Computed values

[DD-PBE0 on HSE06 geometries] baddeleyite (ZrO2), Hf(Zr)–Cl(O), charge 0, spin 1/2, on the O site with 3 Zr at a mean 2.09 Å, about C1 symmetry, nucleus: Zr with 7 O at 2.06 to 2.30 Å, 3.3 Å from the atom with the most spin (remark: hardly checked against measurements for such a metal; much of the isotropic part may be the PAW potential's error; the isotropic part is numerically unsure by about 3 MHz; the orbital term is left out, and may be large; the isotropic part lacks core polarization): ⁹¹Zr Fermi contact term A_iso = 4.41 MHz